First-principles data

When triclinic C26H26F6N8O6Si in P-1 is calculated with r²SCAN+rVV10, the first-neighbor distance r(N–H) is 1.01 Å, the first-neighbor distance r(C–H) is 1.08 Å, the first-neighbor distance r(C–O) is 1.22 Å, the first-neighbor distance r(O–N) is 1.23 Å, the first-neighbor distance r(C–N) is 1.34 Å and the C–C nearest-neighbor distance is 1.38 Å.